Computed values

CsLaMgTe3 (Cmcm) was studied in r2SCAN+rVV10, where its formation enthalpy equals -1.5 eV/atom.

WNiRu2 (P4/mmm, tetragonal) was studied in r²SCAN, where its volume equals 13 Å^3/atom.

Within HSE, Ni2(O3)(SO4) (Pmn21, orthorhombic) is found to have a magnitude of the largest Ni magnetic moment within atomic spheres of 1.70 μB.

Sr2LaGa4 (Immm, orthorhombic) was studied in r²SCAN, where its d_NN(Ga–Ga) equals 2.47 Å, its d_NN(Sr–Ga) equals 3.28 Å and its d_NN(La–Ga) equals 3.39 Å.

Within r²SCAN, ZnMnPa2O8 (C2) is found to have an energy separation to the next valence band of the same spin of 0.03 eV.

Within r²SCAN, CuAu2Zn4 (R-3m, rhombohedral) is found to have a spectral width of the hyperbolic regime of 0.00 eV and an average interband ε₂ between 800 and 2500 nm of 48.

Pt6InAs (P4/mmm, tetragonal) was studied in r²SCAN, where its unsigned quadrupole coupling constant (QCC) of As equals 2.59 MHz and its highest NQR transition frequency for As equals 1.29 MHz.

SrCaMg2 (Fm-3m, cubic) was studied in r²SCAN, where its shear modulus of elasticity equals 13.4 GPa, its Young's modulus (Y) equals 33.7 GPa, its Poisson's coefficient ν equals 0.26, its crystal density equals 2.15 g/cm3, its modulus of hydrostatic compression equals 23.4 GPa and its universal elastic anisotropy (A_U) equals 2.8.

Sr2AgIn2 (C2/m, monoclinic) was studied in r²SCAN, where its CIE L* equals 80, its CIE a* equals -3, its CIELAB yellow-blue coordinate b* equals 9 and its metric chroma C*_ab equals 9.

La2Ni3InSi4 (P-4m2, tetragonal) was studied in r²SCAN, where its reflectance at 450 nm equals 48 %, its reflectance at 550 nm equals 47 %, its reflectance at 633 nm equals 47 % and its reflectance at 650 nm equals 47 %.

SrCr2O4 (Pnma, orthorhombic) was studied in r2SCAN+U, where its energy separation to the next valence band of the same spin equals 0.00 eV.

K4Na2Fe(HF2)3F6 (P2, monoclinic) was studied in r2SCAN+U, where its effective density of states in the valence band at 300 K equals 4.2e+20 cm^-3, its energy separation to the next valence band of the same spin equals 0.00 eV and its energy distance to the opposite-spin VBM equals 0.90 eV.

Within r2SCAN+rVV10, TlBCl4 (P-421c) is found to have a d_NN(B–Cl) of 1.86 Å and a d_NN(Tl–Cl) of 3.30 Å.

LaNi2Si2N (I4/mmm) was studied in r²SCAN, where its elastic stiffness C11 equals 216 GPa, its elastic stiffness C12 equals 106 GPa, its elastic stiffness C13 equals 122 GPa, its elastic stiffness C33 equals 296 GPa, its elastic stiffness C44 equals 82.6 GPa and its elastic stiffness C66 equals 52.7 GPa.

Pa2NiBi4 (P-4m2) was studied in r2SCAN+rVV10, where its DOS at the Fermi level equals 0.95 per eV per atom.

Within r²SCAN, Sr3Ga4 (Immm, orthorhombic) is found to have a ρλ figure of merit along the worst transport axis of 45.4 ×10⁻¹⁶ Ω m².

HfZrCCl2 (P3m1) was studied in HSE, where its calculated energy gap including spin-orbit interaction equals 0.00 eV.

Nb3AlN (Cmcm) was studied in r²SCAN, where its electric field gradient (EFG) V_zz at aluminum nuclei equals -1.64 ×10²¹ V/m², its asymmetry parameter η of the Al EFG tensor equals 0.86, its unsigned quadrupole coupling constant (QCC) of Al equals 5.80 MHz, its highest NQR transition frequency for Al equals 1.57 MHz, its electric field gradient (EFG) V_zz at nitrogen nuclei equals -1.34 ×10²¹ V/m² and its asymmetry parameter η of the N EFG tensor equals 0.81.

C10H16CoN2O4S4 (P21/c, monoclinic) was studied in r2SCAN+rVV10, where its d_NN(Co–O) equals 2.05 Å.

RbCeCoS3 (Cmcm, orthorhombic) was studied in r2SCAN+rVV10, where its volume equals 26 Å^3/atom.

ScAlF6 (Fm-3m, cubic) was studied in HSE, where its calculated bandgap equals 9.2 eV.

FrScF4 (Cmcm, orthorhombic) was studied in r2SCAN + spin-orbit coupling, where its r2SCAN+SOC band gap equals 6.35 eV.

Within r²SCAN, LaPd2Sn2 (P4/nmm, tetragonal) is found to have an absorption cross section per unit volume of a small sphere in water from 400 to 700 nm of 24 μm²/μm³ and an absorption cross section per unit volume of a small sphere in water from 700 to 1350 nm of 7.2 μm²/μm³.

Within r²SCAN, Fe13Si2 (P-1, triclinic) is found to have a formation enthalpy of -0.1 eV/atom.